{"compound": "ordered Ga0.25Al0.75P", "space_group": "No. 215", "system": "Er_Al, chemically ordered alloy", "method": "hybrid DFT (HSE06)", "only stable charge [e]": 0.00}
{"compound": "amorphous SiO2 with 4.1 OH per nm²", "system": "reaction O-H* + CCTBA → O-Co2(CO)6(C6H10·H)* (CCTBA = dicobalt hexacarbonyl tert-butylacetylene), 1.45 nm² cell", "method": "HSE06-D3(BJ)//r²SCAN+rVV10", "remark": "r2SCAN+rVV10 missed its lab check on barriers; one patch of a glass that a learned potential made; the reference surface relaxed to a lower form; the slab has a lower form", "transition-state energy (relative to the separated reactants) [eV]": 0.16}
{"compound": "bare (111) face of copper", "system": "reaction SiH2I2 → SiH2I* + I* at a full inhibitor layer of butanethiol (bound by BuSH → C4H9S* + ½ H2; 6.1 per nm²), less one molecule per cell,, A = 1.48 nm² per cell", "method": "r²SCAN+rVV10", "remark": "not checked against measurements", "reaction energy (from the separated reactants to the adsorbed products) [eV]": -0.59}
{"compound": "neon–yttrium neutral-atom pair in isolation", "system": "lowest electronic state found, relative to the separated-atom limit", "method": "scalar-relativistic PBE0", "remark": "not checked against measurements", "interaction energy (0.2 Å apart) [eV]": 7482.7, "interaction energy (0.25 Å apart) [eV]": 4698.9, "interaction energy (0.3 Å apart) [eV]": 3075.6, "interaction energy (0.35 Å apart) [eV]": 2095.0, "interaction energy (0.4 Å apart) [eV]": 1483.5, "interaction energy (0.45 Å apart) [eV]": 1087.2}
{"compound": "gas-phase reaction VH4 + NH3 → VH3(NH2) + H2", "method": "CCSD(T)//PBE0-D3(BJ)", "remark": "not checked against measurements; a large T1 diagnostic", "reaction enthalpy at 298 K [kJ/mol]": -142.7}
{"compound": "[Ga(NH3)3(H2O)3]³⁺(aq) ⇌ [Ga(NH3)3(OH)(H2O)2]²⁺(aq) + H⁺(aq)", "method": "r²SCAN-D4/SMD//B3LYP-D4 with 12 explicit outer waters", "remark": "the same calculation in ωB97M-V/SMD missed its lab check; the method's mean absolute error on like measurements is 2.6 log units", "pKa at 25 °C": 0.5}
{"compound": "CH3C(CH)CH3* → CH3C(CH)CH2* + H* on the Si-terminated (10-11) surface of hexagonal MoSi2", "method": "r²SCAN+rVV10//rev-vdW-DF2", "remark": "the same calculation in rev-vdW-DF2 missed its lab check; the barrier may be too low, as DFT didn't follow the whole path", "activation barrier from the adsorbed reactant [eV]": 1.19}
{"compound": "Nb5Ge3B", "space_group": "No. 193", "system": "at the r2SCAN equilibrium geometry", "method": "r²SCAN + SOC", "ballistic conductance per area (across the (0001) plane) [×10¹⁵ S/m²]": 0.512, "ballistic conductance per area (across the (10-10) plane) [×10¹⁵ S/m²]": 0.418, "ballistic conductance per area (across the (11-20) plane) [×10¹⁵ S/m²]": 0.420, "ballistic conductance per area (across the (10-11) plane) [×10¹⁵ S/m²]": 0.468}